## L12 Pt₃In (Pm3̄m), cadmium on the indium site, 1 out of 8
LAK results
electronic density of states near the Fermi level (within about 0.4 eV): 0.643 states/eV per atom

## Ta₂W₂Ge₃Si₅ (Pm), neutral germanium vacancy (next to 2 Ge, 3 Si, 2 Ta and 3 W), simulation box of 24 atoms
r2SCAN results
electronic density of states near the Fermi level (within about 0.4 eV): 0.358 states/eV per atom

## HfTaRe (Imma)
PBE results
electronic density of states near the Fermi level (within about 0.4 eV): 0.484 states/eV per atom

## Pd₃Ag₂CuSn₂ (Pmm2), arsenic on the tin site (site 1 of 2), 12.5% As doping
optB88-vdW results
electronic density of states near the Fermi level (within about 0.4 eV): 0.400 states/eV per atom

## Mn₂SbAs (P6̄m2)
r2SCAN results
electronic density of states near the Fermi level (within about 0.4 eV): 0.458 states/eV per atom
degree of spin polarisation around EF: 1.28 %
maximum local spin moment: 3.594 μ_B

## Sn4S5TeSe2 (Cm)
PBEsol results
electronic density of states near the Fermi level (within about 0.4 eV): 0.168 states/eV per atom
mixing energy relative to Sn₄S₅Se₃ and Sn₄S₅Te₃ in the R3m structure: 4.781 meV atom⁻¹

## filled skutterudite NaFe₄Sb₁₂, nickel on the iron site, 25% Ni doping
r2SCAN results
electronic density of states near the Fermi level (within about 0.4 eV): 0.314 states/eV per atom
degree of spin polarisation around EF: -71.20 %
cell spin magnetic moment: 0.989 μ_B
maximum local spin moment: 0.657 μ_B

## GeSi₃C₃Sn (P3m1), nitrogen on the carbon site (next to 3 Si and 1 Sn), 16.7% N doping
PBEsol results
electronic density of states near the Fermi level (within about 0.4 eV): 0.196 states/eV per atom

## Ge₂InSbTe₅ (P3m1)
r2SCAN results
electronic density of states near the Fermi level (within about 0.4 eV): 0.282 states/eV per atom

## ZrTiN₂ (R3̄m), neutral nitrogen vacancy, simulation box of 28 atoms
PBEsol results
electronic density of states near the Fermi level (within about 0.4 eV): 0.392 states/eV per atom

## GeSiCSn (P3m1), neutral Sn interstitial, 36-atom cell
PBE results
electronic density of states near the Fermi level (within about 0.4 eV): 0.159 states/eV per atom

## W₃MoN₄ (Pmn2₁)
LDA results
electronic density of states near the Fermi level (within about 0.4 eV): 0.501 states/eV per atom

## NbWS₂Te₂ (P3m1), tantalum on the niobium site, 11.1% Ta doping
r2SCAN results
remark: doubtful: the cells may differ in a second way, such as a distortion that only some of them made, so their differences needn't come from the stated change
electronic density of states near the Fermi level (within about 0.4 eV): 0.374 states/eV per atom

## PtAs (P6₃/mmc), germanium on the arsenic site, 12.5% Ge doping
r2SCAN+rVV10 results
electronic density of states near the Fermi level (within about 0.4 eV): 0.456 states/eV per atom

## ZrMoN₂ (P6̄m2), neutral carbon in an interstitial position, simulation box of 32 atoms
PBE results
electronic density of states near the Fermi level (within about 0.4 eV): 0.429 states/eV per atom

## Ti (Fm-3m), neutral Ti interstitial, 36-atom cell
r2SCAN results
electronic density of states near the Fermi level (within about 0.4 eV): 1.514 states/eV per atom